compound	system	method	remark	reaction energy relative to isolated adsorbed species, without coadsorbate interactions [eV]
the reaction HCOOH* → HCOO* + H* on Mo(110) precovered with 2.7 CH2CHCH2 per nm²	1.12 nm² cell	optB88-vdW//rev-vdW-DF2	not checked against measurements	-1.40
the reaction SiH2N(C(CH3)(NCH3))(CH3)* → SiHN(C(CH3)(NCH3))(CH3)* + H* on Ru(10-15)	-	RPBE//rev-vdW-DF2	not checked against measurements	-0.57